transition-state theory on HSE06-D3(BJ)//r2SCAN+rVV10 run on amorphous SiO2 with 4.1 OH/nm², reaction O-H* + Ru(EtCp)2 → O-Ru(EtCp)* + EtCpH (Ru(EtCp)2 = bis(ethylcyclopentadienyl)ruthenium) at a full inhibitor layer of 1,3-diisopropylimidazol-2-ylidene (bound by IiPr + H* → C9H17N2*; 0.7 per nm²), lateral cell area 1.45 nm², under 10 Pa of gas (remark: not checked against measurements; one patch of a glass that a learned potential made; the slab has a lower form; with estimated vibrations) finished: Arrhenius activation energy of the surface reaction starting from the adsorbed state at 250 °C = 1.94 eV, log10 of the rate constant from the adsorbed state in s⁻¹ at 250 °C = -5.3, log10(k_rev/s⁻¹) at 250 °C = 7.0, Ea,des of the gaseous product at 250 °C (Arrhenius) = 1.60 eV, log10 of the desorption rate constant of the gaseous product in s⁻¹ at 250 °C = 0.1, log10(forward TOF / s⁻¹) at 250 °C, without the back reaction = -11.3
transition-state theory on optB88-vdW//r2SCAN+rVV10 run on a-Si3N4 with 4.3 NH2/nm² and 4.3 NH/nm², reaction N-H* + MoO2Cl2 → N-MoO2Cl* + HCl at a full inhibitor layer of acetic acid (bound by AcOH + NH2* → C2H3O2* + NH3; 4.3 per nm²), lateral cell area 1.16 nm², under 10 Pa of gas (remark: not checked against measurements; its edge-sharing tetrahedra may be unusually reactive; one patch of a glass that a learned potential made; the slab has a lower form; with estimated vibrations) finished: Arrhenius activation energy of the surface reaction starting from the adsorbed state at 400 °C = 1.50 eV, log10 of the rate constant from the adsorbed state in s⁻¹ at 400 °C = 2.0, log10(k_rev/s⁻¹) at 400 °C = 7.2, Ea,des of the gaseous product at 400 °C (Arrhenius) = 0.33 eV, log10 of the desorption rate constant of the gaseous product in s⁻¹ at 400 °C = 12.5, log10 of the probability of reaction per gas-surface collision at 400 °C = -7.5